First-principles data

SrLaRu$_{2}$Si$_{2}$ (P4mm) / HSE06 / formation energy -0.8 eV/atom